DFT results

Formula, Symmetry, Case, Method, Remark, Result
SiC, F-43m, "interstitial F at the core of the 90° Shockley partial dislocation with C core atoms, Burgers vector 1/6⟨112⟩, line along ⟨110⟩, glide plane (111), core structure: glide set, with the double-period reconstruction, one defect per 12.3 Å of line", HSE06 on r2SCAN geometries, the same calculation in r2SCAN missed its lab check in Si, "binding energy to the dislocation (positive if they attract, Fermi level 0.55 eV above the valence band) 2.97 eV; binding energy to the dislocation (positive if they attract, Fermi level 2.23 eV above the valence band) 2.27 eV"
Si, Fd-3m, "Si-site Be at a perfect (undissociated) screw dislocation, Burgers vector 1/2⟨110⟩, line along ⟨110⟩, core structure: glide set, reconstructed with a double period, one defect per 15.4 Å of line", HSE06 on r2SCAN geometries, the same calculation in r2SCAN missed its lab check, "binding energy to the dislocation (positive if they attract, Fermi level 0.22 eV above the valence band) 0.90 eV; binding energy to the dislocation (positive if they attract, Fermi level 0.95 eV above the valence band) 0.30 eV"